{"formula": "FeRuSi2", "sg": "#51", "xc": "DFT-r2SCAN", "enthalpy of formation [eV atom⁻¹]": -0.42}
{"formula": "Sc3Te2Se2", "sg": "C2/m", "xc": "r²SCAN+rVV10", "C46 [GPa]": -6.9}